DFT results

At the r²SCAN level, neutral Ga on the Se site (GaSe) (site 2 of 2) in Y$_4$GaTeSe$_2$ (P2/m) (32-atom cell, chemical potentials of the pure elements) shows a formation energy of 2.86 eV.
According to optPBE-vdW, an In substitutional on Mg (InMg) in MgY$_2$Rh (P4/mmm) (1 out of 8) has a density of states within about 0.4 eV of the Fermi level of 0.762 states/eV per atom.
According to MACE-MPA-0 (machine-learned potential), tetragonal Heusler MnRh$_2$Sb has a lowest optical phonon at the zone centre (negative if imaginary) of 91.11 cm⁻¹.
At the TM level, Sn substituting for Tl in Rb2NaTlF6 (Fm-3m) (1 in 4) (remark: doubtful) shows a net spin moment of the cell of 0.405 μB and a largest spin moment on one atom of 0.053 μB.